At the HSE06 level, La on Hf's site in HfO2 in Pca21 (charge 0, spin 1/2, about C1 symmetry, nucleus: Hf with 7 O at 2.04 to 2.25 Å, 3.13 Å from the atom with the most spin) (remark: a lower, rearranged state exists; the electron may be partly the host's own; the isotropic part lacks core polarization) shows a principal ¹⁷⁷Hf hyperfine value (smallest in size) of -6.37 MHz, a principal ¹⁷⁷Hf hyperfine value (middle in size) of -6.52 MHz and a principal ¹⁷⁷Hf hyperfine value (largest in size) of -7.33 MHz.